Calculated properties

With r2SCAN+rVV10//rev-vdW-DF2, we obtain for CH₃ on Al/Co-terminated CoAl(110) (remark: the same calculation in rev-vdW-DF2 missed its lab check; the slab's lower magnetic state isn't used) an adsorption energy (negative values indicate binding) of -2.32 eV and a formation energy referenced to gas-phase CH₄ and H₂ of 0.03 eV.
Calculations on the aqueous equilibrium [WOF2(OH)(H2O)2] + HF ⇌ [WOF3(H2O)2] + H2O with PBE0-D3(BJ)/SMD//B3LYP-D4 with 12 explicit outer waters (remark: not checked against measurements, and ωB97M-V/SMD's mean absolute error on binding constants is 1.8 log units) yield a log10(K_eq) at T = 25 °C of 1.4.
With PBEsol + Boltzmann transport with a constant mean free path, we obtain for tetragonal PdTeI in #131 (r2SCAN structure) (remark: not checked against measurements; without dispersion, so weakly bound layers or chains may lie too far apart) a three-axis average of the transverse orbital MR at a field-mean free path product of 100 T nm of 1.1 %, a three-axis average of the transverse orbital MR at a field-mean free path product of 1000 T nm of 47 %, a longitudinal orbital MR ratio [ρ(B) − ρ(0)]/ρ(0) at Bℓ = 100 T nm, three-axis mean of 0.57 % and a longitudinal orbital MR ratio [ρ(B) − ρ(0)]/ρ(0) at Bℓ = 1000 T nm, three-axis mean of 13 %.
Calculations on Pt in place of one Al atom 2.4 Å below the Al(111) surface with r2SCAN+rVV10 on rescaled rev-vdW-DF2 geometries (remark: the same calculation in rev-vdW-DF2 missed its lab check on pure metals) yield a substitutional formation energy E_form (Pt supplied by solid platinum, Al removed to solid aluminum) of -1.90 eV.
With transition-state theory on optB88-vdW//r2SCAN+rVV10, we obtain for bis(ethylcyclopentadienyl)ruthenium adsorbed on a full inhibitor layer of 2,2,6,6-tetramethyl-3,5-heptanedione (enol) (bound by Hthd + NH2* → C11H19O2* + NH3; 1.7 per nm²) on amorphous Si₃N₄ surface with 4.3 NH₂ nm⁻² and 4.3 NH nm⁻² (1.16 nm² cell, gas at 10 Pa) (remark: not checked against measurements; one patch of a glass that a learned potential made; the slab has a lower form; with estimated vibrations) a lg θ_eq for molecular adsorption at 250 °C, with no reactions considered of -4.8.
Calculations on As replacing N at a mixed edge–screw threading dislocation with an a+c Burgers vector in hexagonal gallium nitride in #186 (Burgers vector 1/3⟨11-23⟩, line along [0001], glide plane (1-100), lowest core structure found, one defect per 10.4 Å of line) with HSE06 on r2SCAN geometries (remark: the same calculation in r2SCAN missed its lab check in Si; the core shifts or is rebuilt, so it depends on the defects' spacing; may not be converged with the cell's size) yield a defect–dislocation binding energy for q = 0, positive for attraction of 4.05 eV and a defect–dislocation binding energy for q = +1, positive for attraction of 5.02 eV.
Calculations on a Ga atom (bonded to 4 O; 2.75 Å from the defect) at an O vacancy (charge +2; the missing O was bonded to 2 In, 1 Ga and 1 Zn; nearest metals Zn at 2.5 Å, In at 2.5 Å, Ga at 2.7 Å, In at 2.8 Å and Zn at 3.1 Å) in amorphous InGaZnO4 with DFT-r2SCAN (remark: such values missed their lab check; a learned potential made the glass) yield a ⁷¹Ga quadrupole coupling C_Q (eQV_zz/h) of -15.0 MHz and a quadrupole asymmetry parameter η of 0.74.
With DFT-PBEsol, we obtain for the band of the bend of OH bonded to Hf (mixed with the Hf-O stretch of OH bonded to Hf; bend of OH bonded to Hf and Si; one mode per cell) at the reacting site after the step Hf-O-H* + SiCl4 → Hf-O-SiCl3* + HCl (earlier: HfCl4 binds at O-H and loses Cl as HCl, then H2O replaces the grafted group's Cl with OH, releasing HCl (three times)) on α-cristobalite SiO2(101) with 4.9 single silanols per nm² (1.6 nm² cell) (remark: not checked against measurements; a dipole slope is far from the other methods'; the product may have lower forms; less sure, as it couples to atoms that were held) an out-of-plane IR intensity per cell of 9.5 km/mol.
With PW6B95-D3(BJ)//ωB97X-D3(BJ), we obtain for the vapor-phase conversion of Co(CH₂CHCH₂)(CO)₃ and BH₃ into CoH(CO)₃ and BH₂CH₂CHCH₂ by exchange of ligands (remark: not checked against measurements) an enthalpy change from reactants to products at 298 K of 38.1 kJ/mol.
Calculations on cyclo[CH(CH₂CH₃)CH₂CH₂CH₂CH₂]* ⟶ cyclo[C(CH₂CH₃)CH₂CH₂CH₂CH₂]* + H* on NiSi₂(111) with Si termination with r2SCAN+rVV10//rev-vdW-DF2 (remark: not checked against measurements) yield a reaction energy relative to isolated adsorbed species, without coadsorbate interactions of -0.45 eV.
Calculations on the mean line of the regular O atoms inside the amorphous HfO2 in a stack of amorphous HfO₂/monolayer WS₂ stack with PBEsol on HSE06+D3(BJ) geometries (remark: one small model of the interface) yield a spread (standard deviation) of initial-state 1s core-level shifts among oxygen atoms of 0.26 eV.
With harmonic transition-state theory on r2SCAN+rVV10//rev-vdW-DF2, we obtain for SiIOC(CH₃)(CHC(CH₃)(O))(ads) → acac(ads) + SiI(ads) on NiSi(111) (Ni/Si-terminated) (acac: acetylacetonate) (remark: the same calculation in rev-vdW-DF2 missed its lab check on barriers; the barrier may be too low, as DFT didn't follow the whole path) a log10(k_f/s⁻¹) at 200 °C of 7.4, a log10(k_f/s⁻¹) at 300 °C of 8.6, a log10(k_f/s⁻¹) at 400 °C of 9.4 and a base-10 logarithm of the per-site reverse rate constant in s⁻¹ at 300 °C and unit coverages of 1.1.